- Ca11Al14O32 [#5], Sn-on-Al substitution (Sn_Al): the study of a defect in HSE06 (with r2SCAN's lattice and size correction) HSE06 donor ionization energy 1.37 eV, defect acceptor ionization energy E_A − E_V calculated with HSE06 3.57 eV, HSE06-calculated depth ΔE of the deepest defect level from the closer of E_c and E_v 1.37 eV
- ordered MgTe0.5Se0.5 [#160], Ag-on-Mg substitution (Ag_Mg): the study of a defect in HSE06 (with r2SCAN+rVV10's lattice and size correction) HSE06 donor ionization energy 2.62 eV, defect acceptor ionization energy E_A − E_V calculated with HSE06 0.74 eV, HSE06-calculated depth ΔE of the deepest defect level from the closer of E_c and E_v 0.74 eV